HSE06 on r2SCAN geometries gives H on an interstitial site at the Shockley partial with a 30° angle between Burgers vector and dislocation line in Si in No. 227 (Burgers vector 1/6⟨112⟩, line along ⟨110⟩, glide plane (111), core structure: glide set, with its core atoms paired along the line, one defect per 15.4 Å of line) (remark: the same calculation in r2SCAN missed its lab check) a defect–dislocation binding energy for q = +1, positive for attraction of 0.58 eV and a defect–dislocation binding energy for q = -1, positive for attraction of 0.64 eV.

a collision-limit estimate on PBE0-D3(BJ) gives the gas-phase reaction WO(NEtMe)4 → WO(NEtMe)3 + NEtMe (remark: not checked against measurements) an upper limit of log10 k∞ (k∞ in s⁻¹) at 200 °C of -2.3, an upper limit of log10 k∞ (k∞ in s⁻¹) at 300 °C of 2.0 and an upper limit of log10 k∞ (k∞ in s⁻¹) at 400 °C of 5.0.

HSE06 on r2SCAN geometries predicts that an O atom (bonded to 3 In at 2.08 to 2.20 Å) (the higher in coupling of 2 such) in amorphous In2O3 (defect-free, quenched sample 1) (remark: such values missed their lab check; a learned potential made the glass) has a ¹⁷O quadrupole coupling constant (C_Q) of 3.69 MHz.

PBE0-D3(BJ) on r2SCAN+rVV10 geometries predicts that one Xe atom in hydrogenated amorphous silicon carbonitride (a-SiCN:H, 39 at.% H, Si$_{36}$N$_{22}$C$_{28}$H$_{54}$ cell) (energetically preferred site in one glass model, centered 2.96 Å from the nearest atom of the unperturbed network, closest approach Xe–H at 3.05 Å) (remark: not checked against measurements; the glass is a bond-switching model) has an E(host + dissolved gas) − E(host) − E(free gas) of -0.46 eV.